HISS predicts that strontium on the hafnium site (Sr(Hf)) in baddeleyite-type hafnium oxide (net magnetization 0 μB (q = 0), 1 μB (q = -1), metastable geometry for q = 0) (remark: one charge is never the lowest (negative U); such barriers missed their lab check, and real ones can be far lower) has a classical activation energy for electron capture at charge 0, from the CC diagram of 0.00 eV.
DD-r2SCAN gives the boron–vacancy complex (B(Ga)–V(Ga)) in wurtzite gallium nitride (spin-polarized, total moment 1 μB at charge state -2 and 0 μB at charge state -3) (remark: such barriers missed their lab check, and real ones can be far lower) a classical activation energy for electron capture at charge -2, from the CC diagram of 0.04 eV, a Marcus barrier for conduction-band electron capture by the -2 charge state of 0.05 eV and a Marcus barrier for valence-band hole capture by the -3 charge state of 1.16 eV.
r2SCAN meta-GGA gives interstitial H in β-Si3N4 (P63/m) (net spin 0 μB at charge +1 and 1 μB at charge 0, in a metastable form at charge 0) (remark: one charge is never the lowest (negative U); such barriers missed their lab check, and real ones can be far lower) a classical hole-capture energy barrier from the crossing of the configuration-coordinate curves, initial charge 0 of 1.00 eV.
DD-r2SCAN gives a vacancy (V(Si)) in diamond cubic silicon (spin-polarized, total moment 1 μB at charge state -1 and 0 μB at charge state -2) (remark: the spin is unsure; a lower electronic state was found; one vibration describes it poorly; such barriers missed their lab check, and real ones can be far lower) a classical activation energy for electron capture at charge -1, from the CC diagram of 0.08 eV and a Marcus barrier for conduction-band electron capture by the -1 charge state of 0.01 eV.
DD-r2SCAN predicts that the tantalum interstitial (Taᵢ) in 4H-silicon carbide (spin-polarized, total moment 0 μB at charge state +3 and 1 μB at charge state +2) (remark: from an extrapolated curve; such barriers missed their lab check, and real ones can be far lower) has a classical activation energy for electron capture at charge +3, from the CC diagram of 2.11 eV.
DD-r2SCAN gives the vacancy–vacancy complex (V(O)–V(O)) in beta-gallium oxide (C2/m, #12) (3-fold Ga-coordinated O site (mean distance 1.91 Å) and 3-fold Ga-coordinated O site (mean distance 1.87 Å), total magnetic moment 1 μB for q = +3 and 0 μB for q = +2, metastable configuration for q = +3) (remark: one charge is never the lowest (negative U); the pair isn't bound at some charges; the host also self-traps holes; such barriers missed their lab check, and real ones can be far lower) a classical hole-capture energy barrier from the crossing of the configuration-coordinate curves, initial charge +2 of 0.01 eV and a Marcus barrier for valence-band hole capture by the +2 charge state of 0.00 eV.
r2SCAN meta-GGA gives P on O's site in InGaZnO4 (P2/m) (with its cations ordered, on the O site with 3 In + 1 Zn neighbours at a mean 2.12 Å, net spin 0 μB at charge +7 and 1 μB at charge +6, in a metastable form at charge +7) (remark: it has rearranged away from the named sites; one charge is never the lowest (negative U); an unsure charge correction; one vibration describes it poorly; one charge would lose its carrier to a band; from an extrapolated curve; such barriers missed their lab check, and real ones can be far lower) a classical activation energy for electron capture at charge +7, from the CC diagram of 0.21 eV, a Marcus barrier for conduction-band electron capture by the +7 charge state of 0.18 eV and a Marcus barrier for valence-band hole capture by the +6 charge state of 0.60 eV.